First-principles data

trigonal MoN4Ti2V in P3m1
functional: r²SCAN
E_form: -1.3 eV/atom

cubic Al8Au3Ni in Pm-3m
functional: PET-OMat-S (machine-learned potential)
remark: without LO-TO splitting
top zone-centre optical mode: 307 cm⁻¹

monoclinic ordered Mg0.6Zn0.4O in C2/m, +1.5% biaxial strain in the (010) plane
functional: r²SCAN
strain-induced change in total energy: 4.872 meV/atom
mean biaxial stress (tension positive): 5.396 GPa

monoclinic AsClI2MgZn2 in Pm
functional: PBEsol+U
computed energy band gap: 1.7 eV

tetragonal La2ScZn in P4mm
functional: GGA-PBEsol
computed energy band gap: 0.0 eV

Lu5TlWO12 in P1
functional: LDA
computed smallest direct gap: 2.366 eV

tetragonal AsBeNa in P4/nmm
functional: DD-PBE0
computed energy band gap: 2.0 eV

tetragonal AuHfMoZr in P4mm
functional: SevenNet-0 (machine-learned potential)
remark: doubtful: it relaxed to a cell whose proportions differ from the given one's by over 8%
softest optical mode frequency at q = 0 (negative if unstable): 69.05 cm⁻¹